Si migration along the Si⁰-Si³⁺-O path at the Si(111)/SiO2 interface (model A, entry 12, Si-Si bond length 2.39 Å, Si-O-Si bond angle 133°) was studied in PET-MAD (a learned potential), where its defect formation energy relative to the atom in c-Si equals 3.97 eV and its site energy difference (final site minus initial site) equals -0.276 eV. Ge migration along O-Si⁴⁺-O at the Si(110)/SiO2 interface under -0.1% strain (model A, around site 22, Si-O-Si angles 142° and 128°) was studied in PET-MAD (a learned potential), where its defect formation energy relative to the atom in c-Si equals 3.62 eV and its migration energy barrier equals 2.30 eV. P diffusion along the Si³⁺-Si³⁺-O path at the Si(001)/SiO2 interface (model B, entry 2, Si-Si bond length 2.26 Å, Si-O-Si bond angle 125°) was studied in DFT-HSE06, where its defect formation energy relative to the atom in c-Si equals 3.00 eV and its site energy difference (final site minus initial site) equals 0.778 eV. Within r2SCAN (VASP, on a learned potential's structure, mesh: 2), Al migration along the Si¹⁺–Si¹⁺–O path at the Si(110)/SiO2 interface (model A, entry 61, Si–Si bond length 2.31 Å, Si–O–Si bond angle 150°) is found to have a defect formation energy relative to the atom in c-Si of 3.13 eV and a migration energy barrier of 0 eV.